DFT results

compound; space group; system; method; remark; result; measured
Ti2Ge3Si; Amm2, No. 38; -; r2SCAN; -; "mass density 6.06 g/cc; E_hull (compound itself excluded from the hull) 54 meV/atom; cohesion energy 4.71 eV atom⁻¹; DOS at the Fermi level 0.24 per eV per atom"; -
cubic double perovskite Ba2ScTaO6; -; -; Slack's formula on r2SCAN's elastic constants; -; Slack-model lattice thermal conductivity κL at room temperature 22.52 W/m·K; -
Cu2InGaS4; I-42m; -; r2SCANh; -; static εr 9.6; -
Zr2NbC3; P-3m1, No. 164; -; phonons alone in r2SCAN, at 300 K; -; electron mean free path λ at room temperature (r2SCAN) 5.2 nm; -
(001)-oriented BaAg2SiS4 surface; I-42m, No. 121; -; r2SCAN+rVV10; may be polar; surface energy 0.90 J/m²; -
Y6C3Te2; C2/m; -; rev-vdW-DF2; -; mass density 5.38 g/cc; -
Ac3Cu2Ge4; C2/m; -; Ziman's formula (on r2SCAN's electron-phonon coupling, with PBEsol's spin-orbit correction); -; temperature coefficient of the phonon-limited resistivity at room temperature (r2SCAN, with any spin-orbit correction) 0.350 % per K; -
CrHf2O6; P-1, No. 2; -; r2SCAN+U; -; "thermal-conductivity-weighted median phonon mean free path Λ50 at room temperature (Boltzmann transport, r2SCAN with Hubbard U) 40.6 nm; r2SCAN+U BTE 4ph share of heat-carrying phonon scattering at room temperature 2.4 %"; -
Lu3Ga5O12; Ia-3d, No. 230; -; r2SCAN, without spin-orbit coupling, over all directions; -; electron effective mass m* 0.33 m0; -
HoPtGa; Pnma, No. 62; -; r2SCAN; -; phonon-limited resistivity at room temperature along the most conductive direction (r2SCAN) 25.95 μΩ cm; -
RbPb2Sn2; I4/mmm; -; r2SCAN+rVV10; with spin-orbit coupling; E_hull (compound itself excluded from the hull) 48 meV/atom; -
MgCd3Se4; I-42m, No. 121; -; HSE06; -; "calculated minimum direct energy gap 1.99 eV; calculated band-gap energy (incl. SOC) 1.86 eV; mass density 4.98 g/cc; E_hull (compound itself excluded from the hull) 3 meV/atom"; -
Zr5N2; C2/c, No. 15; -; r2SCAN; -; magnetization M 0.00 μB/atom; -
Sr5Al6; P-6m2, No. 187; -; r2SCAN; -; atomic volume 28.9 Å^3/atom; -
Lu5GeS5; C2/m, No. 12; -; r2SCAN; -; ΔHf -2.05 eV atom⁻¹; -
Ba2RuO5; I4mm, No. 107; -; r2SCAN; -; "elastic shear modulus 22 GPa; tensile modulus 59 GPa"; -
Sn5O6; P21/c, No. 14; -; Boltzmann equation in r2SCAN+rVV10; -; "proportion of κL due to wave-like phonon tunnelling at room temperature (Boltzmann equation, r2SCAN) 4.51 %; max/min LTC anisotropy at room temperature (DFT-r2SCAN + BTE) 4.27; lattice thermal conductivity along the least conductive direction at room temperature (BTE, r2SCAN) 1.49 W/m·K; mean relative spectral width of the phonon modes at room temperature from Boltzmann transport theory at the r²SCAN level 1.53 %; mean phonon thermal conductivity κph at room temperature calculated using r2SCAN with van der Waals corrections 4.24 W/m·K"; -
half-Heusler NdPdBi; -; -; r2SCAN+rVV10; -; ΔHf -1.07 eV atom⁻¹; -
ErCoC; P42/mmc; (103) surface; r2SCAN; -; work function 3.52 eV; -
(001)-oriented Ca3YTi4O12 surface; Pm, No. 6; -; r2SCAN+rVV10; -; surface energy 1.51 J/m²; -
(01-18)-oriented Ag3PbF6 surface; R-3, No. 148; -; r2SCAN; -; work function 5.81 eV; -
AuSb2; Pa-3, No. 205; -; PBEsol with the coupling to phonons, with spin-orbit coupling; -; linear specific heat coefficient including spin-orbit effects 3.96 mJ/(mol K²); -
CaBeSe2; I-42d; -; r2SCAN; -; ΔHf -1.44 eV atom⁻¹; -
(11-20)-oriented SiO2 surface; P6222, No. 180; -; r2SCAN; -; surface energy 0.98 J/m²; SiO2 (quartz, P3121): surface energy = 0.76 J/m² (single crystal, (11-20) face, 298 K, double cantilever cleavage)
Na2GeTeO6; P-31c, No. 163; -; r2SCAN; -; magnetization M 0.00 μB/atom; -
K3Ag(SCN)4; P21/c, No. 14; -; r2SCAN; -; ΔHf -0.35 eV atom⁻¹; -
zinc-blende CdTe; F-43m; -; r2SCAN; -; "mass density 5.64 g/cc; E_hull (compound itself excluded from the hull) -336 meV/atom"; density = 5.86 g/cm³ (cubic)
Er2CuCd; Fm-3m; -; r2SCAN; -; "mass density 9.42 g/cc; E_hull (compound itself excluded from the hull) 64 meV/atom; DOS at the Fermi level 0.71 per eV per atom"; -
Na2PdSe2; Cmc21, No. 36; -; HSE06+D3; with a line 80% as strong at 165 cm⁻¹; HSE06 Raman shift of the most intense line 218 cm^-1; -
KScSe2; R-3m; -; MPB, on r2SCAN with the gap of HSE06; -; smallest centre-to-centre separation of a waveguide pair at λ = 1310 nm 1445 nm; -
BaBiSe3; P212121, No. 19; -; r2SCAN; -; ΔHf -1.21 eV atom⁻¹; -
CoTaTe5; Cmcm, No. 63; -; r2SCAN+rVV10; -; "degree of current spin polarization (negative when minority-spin dominated) 0.00 %; rms group velocity of electrons at the Fermi energy 4.52 10⁵ m/s; lowest plasma frequency ωp along any direction 1.98 eV; ρ × λ 28.3 10⁻¹⁶ Ω m²; ρ0λ along the optimal transport axis 15.4 10⁻¹⁶ Ω m²; ρ0λ along the worst transport axis 53.8 10⁻¹⁶ Ω m²"; -